Computed values

formula, theory, remark, result, experiment
"AgGaSe2 (110) [I-42d] with a CdGeAs2 (110) [I-42d] overlayer, coincidence cell 3", r²SCAN+rVV10 with dielectric-dependent hybrid r²SCAN band edges, this method missed its lab check, valence band offset (CdGeAs2 relative to AgGaSe2) 0.79 eV; conduction band offset (CdGeAs2 relative to AgGaSe2) -0.36 eV, -
Sm2O2S (0001) [P-3m1] with a ZnO (0001)A [P63mc] overlayer, r²SCAN+rVV10 with HSE06 band edges, 4f levels left out, valence band offset (ZnO relative to Sm2O2S) -0.15 eV; conduction band offset (ZnO relative to Sm2O2S) -1.57 eV, -
ZnS (110) [F-43m] with a BeSe (110) [F-43m] overlayer, HSE, -, valence band offset (BeSe relative to ZnS) 0.47 eV, -
ZnSe (110) [F-43m] with an AlAs (110) [F-43m] overlayer, r²SCAN+rVV10 with HSE06 band edges, -, valence band offset (AlAs relative to ZnSe) 0.57 eV; conduction band offset (AlAs relative to ZnSe) 0.20 eV, "the interface of AlAs with ZnSe: valence band offset 0.2 eV (in size, (001) face, Se-rich interface)"
SrGd2O4 (001) [Pnma] with a CaF2 (111) [Fm-3m] overlayer, r²SCAN+rVV10 with HSE06 band edges, 4f levels left out, valence band offset (CaF2 relative to SrGd2O4) -3.33 eV; conduction band offset (CaF2 relative to SrGd2O4) 1.08 eV, -
SrTe (100) [Fm-3m] with a TiO2 (112) [I41/amd] overlayer, r²SCAN+rVV10 with HSE06 band edges, -, valence band offset (TiO2 relative to SrTe) -3.06 eV; conduction band offset (TiO2 relative to SrTe) -1.67 eV, -
GeTe (111) [Fm-3m] with a MoS2 (0001) [R3m] overlayer, r²SCAN+rVV10 with HSE06 band edges, -, valence band offset (MoS2 relative to GeTe) -1.10 eV; conduction band offset (MoS2 relative to GeTe) 0.03 eV, -
P63/mmc InGaO3(0001) on Pnma LaInO3(110), r²SCAN+rVV10 with HSE06 band edges, -, valence band offset (InGaO3 relative to LaInO3) -1.23 eV; conduction band offset (InGaO3 relative to LaInO3) -2.28 eV, -
RuTe2 (100) [Pa-3] with a CdTe (100) [F-43m] overlayer, r²SCAN+rVV10 with HSE06 band edges, -, valence band offset (CdTe relative to RuTe2) 0.18 eV; conduction band offset (CdTe relative to RuTe2) 0.77 eV, -
ScVO4 (100) [I41/amd] with a HfO2 (101) [P42/nmc] overlayer, r²SCAN+rVV10 with HSE06 band edges, -, valence band offset (HfO2 relative to ScVO4) 0.63 eV; conduction band offset (HfO2 relative to ScVO4) 2.79 eV, -
PtF4 (100) [Fdd2] with a PbTiO3 (100) [P4mm] overlayer, r²SCAN+rVV10 with HSE06 band edges, -, valence band offset (PbTiO3 relative to PtF4) 1.10 eV; conduction band offset (PbTiO3 relative to PtF4) 0.66 eV, -
B6P (10-11) [R-3m] with a SrBi2O4 (100) [C2/m] overlayer, r²SCAN+rVV10 with HSE06 band edges, -, valence band offset (SrBi2O4 relative to B6P) -1.17 eV; conduction band offset (SrBi2O4 relative to B6P) -0.84 eV, -
P-62m NaO(10-10) on Pm-3m RbCaF3(110), r²SCAN+rVV10 with HSE06 band edges, -, valence band offset (NaO relative to RbCaF3) 3.36 eV; conduction band offset (NaO relative to RbCaF3) -1.38 eV, -
I41/a BaAu2O4(101) on C2/m Y2Si2O7(110), r²SCAN+rVV10 with HSE06 band edges, -, valence band offset (BaAu2O4 relative to Y2Si2O7) 0.19 eV; conduction band offset (BaAu2O4 relative to Y2Si2O7) -3.43 eV, -
ZnTe (100) [F-43m] with a Mg3Sb2 (10-11) [P-3m1] overlayer, r²SCAN+rVV10 with HSE06 band edges, -, valence band offset (Mg3Sb2 relative to ZnTe) 0.44 eV; conduction band offset (Mg3Sb2 relative to ZnTe) -1.08 eV, -
SrO (100) [Fm-3m] with a Ge2Sb2Te5 (0001) [P-3m1] overlayer, r²SCAN+rVV10 with HSE06 band edges, -, valence band offset (Ge2Sb2Te5 relative to SrO) 0.76 eV; conduction band offset (Ge2Sb2Te5 relative to SrO) -3.69 eV, -
Na2S (111) [Fm-3m] with a HfS2 (0001) [P-3m1] overlayer, r²SCAN+rVV10 with HSE06 band edges, -, valence band offset (HfS2 relative to Na2S) -0.53 eV; conduction band offset (HfS2 relative to Na2S) -2.27 eV, -
CdS (100) [F-43m] with a KAuO2 (010) [Pmmm] overlayer, r²SCAN+rVV10 with HSE06 band edges, -, valence band offset (KAuO2 relative to CdS) -0.45 eV; conduction band offset (KAuO2 relative to CdS) 0.34 eV, -
WSe2 (0001) [P63/mmc] with a SiSe2 (100) [Ibam] overlayer, r²SCAN+rVV10 with HSE06 band edges, -, valence band offset (SiSe2 relative to WSe2) -1.11 eV; conduction band offset (SiSe2 relative to WSe2) 0.13 eV, -
WO3 (001) [P4/nmm] with a BaF2 (111) [Fm-3m] overlayer, r²SCAN+rVV10 with HSE06 band edges, -, valence band offset (BaF2 relative to WO3) -0.29 eV; conduction band offset (BaF2 relative to WO3) 6.88 eV, -
"AlInAs2 (112) [P-4m2] [zincblende (110)] with an InGaAs2 (112) [P-4m2] [zincblende (110)] overlayer, coincidence cell 2", r²SCAN+rVV10 with HSE06 band edges, not checked against measurements, valence band offset (InGaAs2 relative to AlInAs2) 0.30 eV; conduction band offset (InGaAs2 relative to AlInAs2) -0.54 eV, -
Cs2HgO2 (101) [I4/mmm] with a Bi2O2Se (103) [I4/mmm] overlayer, r²SCAN+rVV10 with HSE06 band edges, -, valence band offset (Bi2O2Se relative to Cs2HgO2) 1.61 eV, -
Fd-3m C(110) on F-43m InAs(110), r²SCAN+rVV10 with HSE06 band edges, -, valence band offset (C relative to InAs) 0.27 eV; conduction band offset (C relative to InAs) 5.28 eV, -
"AgGaSe2 (110) [I-42d] with an AgInS2 (110) [I-42d] overlayer, coincidence cell 2", r²SCAN+rVV10 with HSE06 band edges, not checked against measurements, valence band offset (AgInS2 relative to AgGaSe2) -0.34 eV; conduction band offset (AgInS2 relative to AgGaSe2) -0.27 eV, -
RbNdSe2 (10-14) [R-3m] with a GaP (110) [F-43m] overlayer, r²SCAN+rVV10 with HSE06 band edges, 4f levels left out, valence band offset (GaP relative to RbNdSe2) 0.29 eV; conduction band offset (GaP relative to RbNdSe2) -0.01 eV, -
Fm-3m PbSe(110) on R-3 MgPSe3(0001), r²SCAN+rVV10 with HSE06 band edges, -, valence band offset (PbSe relative to MgPSe3) 1.99 eV, -
CuCl (110) [F-43m] with a CuGaS2 (110) [I-42d] overlayer, r²SCAN+rVV10 with dielectric-dependent hybrid r²SCAN band edges, this method missed its lab check, valence band offset (CuGaS2 relative to CuCl) 0.40 eV; conduction band offset (CuGaS2 relative to CuCl) -0.36 eV, -
Sb2Se3 (100) [Pnma] with a Ba4As2O (001) [I4/mmm] overlayer, r²SCAN+rVV10 with HSE06 band edges, -, valence band offset (Ba4As2O relative to Sb2Se3) 0.95 eV; conduction band offset (Ba4As2O relative to Sb2Se3) 0.74 eV, -
HfO2 (001) [P42/nmc] with a SrBi2Ta2O9 (100) [Cmc21] overlayer, r²SCAN+rVV10 with HSE06 band edges, -, valence band offset (SrBi2Ta2O9 relative to HfO2) 0.40 eV; conduction band offset (SrBi2Ta2O9 relative to HfO2) -2.17 eV, -
GaP (110) [F-43m] with a ZnS (110) [F-43m] overlayer, r²SCAN+rVV10 with dielectric-dependent hybrid r²SCAN band edges, -, valence band offset (ZnS relative to GaP) -1.32 eV, the interface of ZnS with GaP: valence band offset 0.83 eV (GaP's edge is the higher)
SiSe2 (110) [Ibam] with a ScTaO4 (010) [P2/c] overlayer, r²SCAN+rVV10 with HSE06 band edges, -, valence band offset (ScTaO4 relative to SiSe2) -1.85 eV; conduction band offset (ScTaO4 relative to SiSe2) 1.29 eV, -
LaNbO4 (22-1) [C2/c] with a CeO2 (111) [Fm-3m] overlayer, r²SCAN+rVV10 with HSE06 band edges, -, valence band offset (CeO2 relative to LaNbO4) -0.10 eV; conduction band offset (CeO2 relative to LaNbO4) -1.88 eV, -